(110)-oriented B2 RuSi surface, 8.2 Å film
functional: GGA-PBEsol
surface formation energy: 1.94 J m-2

GeSi2C2Sn (space group I-4m2), Ga substituting for Ge, 1 in 5
functional: SevenNet-l3i5 (machine-learned potential)
remark: doubtful: it relaxed to a cell whose proportions differ from the given one's by over 8%
substitution energy E_sub: 0.25 eV

rock-salt ScBi (space group Fm-3m), (001) surface, 15.0 Å film
functional: GGA-PBEsol
work function: 4.21 eV

Na2CrO4 (space group Cmcm), N_O center (3-fold site), 12.5% N
functional: HSE06
computed electronic gap between occupied and empty levels: 1.697 eV
net spin magnetic moment per cell: 1 μB
highest spin moment of any atom: 0.590 μB

(11-20)-oriented Li2TaNbO6 surface (space group R-3), 5.2 Å film
functional: SevenNet-0 (machine-learned potential)
surface formation energy: 0.75 J m-2

MnP2SnSe4S2, two-dimensional crystal
functional: LDA
avg. NN distance rNN: 2.238 Å
thickness t measured between outermost atomic centres: 3.476 Å
cell parameter a: 6.354 Å
b-axis length: 11.16 Å
mean nearest-neighbour distance of S: 2.036 Å
mean nearest-neighbour distance of Se: 2.210 Å

CoNi3Si8 (space group Pmmm)
functional: GGA-PBE
cell parameter a: 3.828 Å
b-axis length: 5.401 Å
c lattice constant: 7.656 Å

V2SeS (space group Pmmn)
functional: SevenNet-0 (machine-learned potential)
GH: 45.10 GPa
E_VRH: 117.0 GPa

NbOI2 (space group C2), sheet, 2 layers
functional: HSE06@PBE
E_vac − E_CBM: 3.81 eV

Sr2FeH6 (space group Fm-3m)
functional: SevenNet-l3i5 (machine-learned potential)
enthalpy of formation: -0.50 eV/atom

Sc3AlN4 (space group C2/m)
functional: GGA-PBEsol
mean Al–neighbor distance (6 nearest neighbors): 2.153 Å

(110)-oriented L10 NiFe surface, 5.2 Å film
functional: MACE-MPA-0 (machine-learned potential)
surface formation energy: 2.39 J m-2

(11-20)-oriented CuGaS2 surface (space group P3m1), 5.6 Å film
functional: LDA
ionisation energy: 5.57 eV

GeSb2Se4 (space group R3m)
functional: rev-vdW-DF2
computed VBM–CBM gap: 0.27 eV

TaSTe (space group I-4m2)
functional: LDA
remark: doubtful
DOS near EF (about ±0.4 eV): 0.632 states/eV per atom

LuIn3 (space group Pm-3m), (111) surface, 7.7 Å film
functional: GGA-PBE
remark: doubtful: it includes the strain energy of another functional's geometry
surface formation energy: 0.61 J m-2